Calculated properties

compound, symmetry, case, functional, remark, result
intermetallic TiNiCo6, #139, -, N12, -, density of states N(E) averaged over approximately E_F ± 0.4 eV 1.284 states/eV per atom; degree of spin polarisation around E_F -41.62 %; largest single-site spin moment (m_max) 1.237 μB
PdSiTe, #29, under biaxial strain of +3% in the (100) plane, TM, "doubtful: the average over energy may be far from the value at the Fermi level itself, and can even change the other way", density of states N(E) averaged over approximately E_F ± 0.4 eV 0.238 states/eV per atom
AsGa3N5Sb3, #156, pressure: 2 GPa, r2SCAN+D3(BJ), -, density of states N(E) averaged over approximately E_F ± 0.4 eV 0.211 states/eV per atom
C3LuNY7, #160, -, DFT-LDA, -, density of states N(E) averaged over approximately E_F ± 0.4 eV 0.821 states/eV per atom
cubic perovskite MoO3Pb, -, -, HSE06 hybrid DFT, -, density of states N(E) averaged over approximately E_F ± 0.4 eV 0.318 states/eV per atom
intermetallic Nb2Ir3Ru3, #164, -, HSE06 hybrid DFT, -, density of states N(E) averaged over approximately E_F ± 0.4 eV 0.640 states/eV per atom
tantalum tin telluride Ta2Sn3Te10, #164, under biaxial strain of +1% in the (0001) plane, rev-vdW-DF2, -, "density of states N(E) averaged over approximately E_F ± 0.4 eV 0.648 states/eV per atom; total energy per atom referenced to zero strain 1.501 meV/atom; average in-plane normal stress (+ tensile, − compressive) 0.617 GPa"
Ge2S2SeTe, #26, -, r2SCAN+D3(BJ), -, density of states N(E) averaged over approximately E_F ± 0.4 eV 0.200 states/eV per atom
barium zinc gallium germanide BaZnGa2Ge, #22, F222 ordering, DFT (PBEsol), -, density of states N(E) averaged over approximately E_F ± 0.4 eV 0.317 states/eV per atom; relative energy vs. I-4m2 ordering -7.366 meV/atom
Ge2HfRu4Si2Zr2, #71, -, DFT (PBEsol), -, density of states N(E) averaged over approximately E_F ± 0.4 eV 0.624 states/eV per atom
tin vanadium rhenium sulfide Sn2VReS8, #44, -, DFT-LDA, -, density of states N(E) averaged over approximately E_F ± 0.4 eV 0.220 states/eV per atom
In6AlAs2Bi5, Cm, -, DFT-LDA, -, density of states N(E) averaged over approximately E_F ± 0.4 eV 0.106 states/eV per atom
Fe2Ni9As, P4/mmm, -, optPBE-vdW, -, density of states N(E) averaged over approximately E_F ± 0.4 eV 0.952 states/eV per atom; degree of spin polarisation around E_F -48.35 %; largest single-site spin moment (m_max) 2.920 μB
Nb2Mo5W5, P2/c, -, r2SCAN+SOC, -, density of states N(E) averaged over approximately E_F ± 0.4 eV 0.450 states/eV per atom
CoMoNi2Si4W, #5, pressure: 4 GPa, r2SCAN meta-GGA, -, density of states N(E) averaged over approximately E_F ± 0.4 eV 0.445 states/eV per atom
tantalum iridium ruthenium germanide Ta2Ir5RuGe4, #139, "+2.4% equibiaxial strain in (001), other strain components zero", r2SCAN meta-GGA, -, "density of states N(E) averaged over approximately E_F ± 0.4 eV 0.522 states/eV per atom; average in-plane normal stress (+ tensile, − compressive) 12.40 GPa"
AsGa2In4N5, #156, -, DFT-LDA, -, density of states N(E) averaged over approximately E_F ± 0.4 eV 0.194 states/eV per atom
intermetallic CoNi12Ag3, #123, -, r2SCAN meta-GGA, -, density of states N(E) averaged over approximately E_F ± 0.4 eV 1.091 states/eV per atom; degree of spin polarisation around E_F -72.40 %; largest single-site spin moment (m_max) 2.086 μB
intermetallic MnPd11, #71, "+1.6% equibiaxial strain in (001), other strain components zero", DFT (PBEsol), not the ground state, "density of states N(E) averaged over approximately E_F ± 0.4 eV 1.497 states/eV per atom; degree of spin polarisation around E_F 6.80 %; largest single-site spin moment (m_max) 3.962 μB; total energy per atom referenced to zero strain 9.106 meV/atom; average in-plane normal stress (+ tensile, − compressive) 5.957 GPa"
magnesium zinc copper nitride MgZnCu2N, #123, -, r2SCAN meta-GGA, -, density of states N(E) averaged over approximately E_F ± 0.4 eV 0.319 states/eV per atom
intermetallic MgMnRu2, #166, -, r2SCAN meta-GGA, -, density of states N(E) averaged over approximately E_F ± 0.4 eV 0.943 states/eV per atom; largest single-site spin moment (m_max) 3.006 μB
zirconium telluride Zr3Te, #82, -, DFT (PBEsol), -, density of states N(E) averaged over approximately E_F ± 0.4 eV 0.830 states/eV per atom; G_VRH 42.69 GPa; aggregate Young's modulus Y (VRH) 114.0 GPa; elastic modulus C11 167.1 GPa; elastic modulus C12 105.2 GPa; elastic modulus C13 74.82 GPa
zirconium vanadium tungsten nitride ZrV2WN2, #99, -, DFT (PBEsol), -, density of states N(E) averaged over approximately E_F ± 0.4 eV 0.538 states/eV per atom
intermetallic Sc6Ru3Pd2, #71, -, r2SCAN+SOC, -, density of states N(E) averaged over approximately E_F ± 0.4 eV 0.486 states/eV per atom